[DFT-r2SCAN] NbPd (P4/mmm): formation energy = -0.3 eV per atom
[DFT-r2SCAN] Sc3Ru3Ge2Si (P-62m), neutral ruthenium vacancy, 27-atom cell, μ_i = μ_i(pure element): ΔE_f = 2.5 eV
[BEEF-vdW] ordered Cd0.4Zn0.6Te (R3m), substitutional arsenic on the tellurium site (site 4 of 5), 1/20 substitution (remark: doubtful: it includes the strain energy of another functional's geometry): substitutional energy = 1.3 eV
[DFT (LDA)] NbWGeSi3 (P4mm): average DOS within approximately ±0.4 eV of the Fermi level = 0.257 states/eV per atom
[r2SCAN+rVV10] Mn11Si5 (Pm-3m), substitutional arsenic on the silicon site (site 1 of 3), 1/10 substitution (remark: doubtful: the cells may be in different spin or electronic states, so their differences needn't come from the stated change): substitutional energy = 0.3 eV
[DFT-r2SCAN] Fe2CoNi (R3m): cell parameter a = 2.501 angstrom, c-axis lattice parameter = 25.07 angstrom, mass density = 8.411 g/cm3, ⟨d_NN⟩ = 2.494 angstrom, shortest nearest-neighbor distance = 2.487 angstrom
[DFT (LDA)] Zr3IrCoNiAl3 (P3), neutral antisite iridium on the zirconium sublattice, calculated in a cell of 27 atoms: average DOS within approximately ±0.4 eV of the Fermi level = 0.601 states/eV per atom
[r2SCAN+SOC] MgPdAuZn5 (C2/m) (remark: doubtful: it includes the strain energy of another functional's geometry): formation energy = -0.3 eV per atom
[DFT-PBEsol] Na5H4F (R-3m), neutral native sodium interstitial, calculated in a cell of 30 atoms (remark: doubtful): theoretical largest energy gap near the Fermi level = 3.329 eV
[DFT-r2SCAN] ScAuIn (P-62m): average volume per atom = 20 Å³ per atom
[DFT-r2SCAN] Zr2InN, (11-20) thin film, ~10 Å thick, indexed on the ordered crystal's axes, outermost In replaced by Bi: WF = 3.4 eV
[DFT-r2SCAN] layered LiNbO2, substitutional tungsten on the niobium site, 1/8 substitution: cell parameter a = 2.887 angstrom, c-axis lattice parameter = 10.50 angstrom, average distance from the impurity site to the 6 nearest atoms = 2.114 angstrom, volume change per atom = -0.523 %
[r2SCAN+rVV10] Ru4CoAl5 (P4/mmm) (remark: doubtful: it includes the strain energy of another functional's geometry): formation energy = -0.7 eV per atom
[MACE-MPA-0 (machine-learned potential)] ordered ZrNi2In0.5Ga0.5 (P-3m1), (10-10) surface, 10.8-Å-thick slab: surface energy σ = 2.0 J/m^2
[DFT-PBEsol] MgRuGa2 (P2_1/c), (010) surface, 3.7-Å-thick slab: WF = 3.9 eV
[DFT-PBEsol] AuAsTe4 (C2/m) (remark: without LO-TO splitting): highest phonon wavenumber at q = 0 (without LO–TO splitting) = 159 cm-1
[DFT-PBEsol] CaLa3Pt2Si2 (Pm): formation energy = -0.9 eV per atom
[r2SCAN+SOC] ordered Hf0.5Zr1.5N (P-3m1), neutral hafnium vacancy, 36-atom cell, μ_i = μ_i(pure element) (remark: doubtful: it includes the strain energy of another functional's geometry): ΔE_f = 3.7 eV
[DFT-PBEsol] Nb2Pd9Bi (P4/mmm), neutral antisite palladium on the niobium sublattice, 24-atom cell, μ_i = μ_i(pure element): ΔE_f = 0.6 eV
[OFR2] Zr2RhAu6 (C2/m), (001) surface, 18.7-Å-thick slab: average DOS within approximately ±0.2 eV of the Fermi level = 0.467 states/eV per atom
[DFT-r2SCAN] Y3RhPd2Sn3 (P-62m), (10-10) surface, 19.5 Å film: ⟨d_NN⟩ = 2.828 angstrom, slab thickness d between the centres of the outermost atoms = 17.96 angstrom, shortest nearest-neighbor distance = 2.729 angstrom
[SOGGA11] La4PtPd3 (Pmm2): average DOS within approximately ±0.4 eV of the Fermi level = 0.773 states/eV per atom
[WC] ordered Hf0.75Ti0.25P, (11-20) thin film, with a thickness of about 7 Å: theoretical band gap E_g = 0.0 eV
[r2SCAN+SOC] PtPd3Bi8 (R-3), (0001) surface, 7.8 Å film (remark: doubtful: it includes the strain energy of another functional's geometry): surface energy σ = 0.7 J/m^2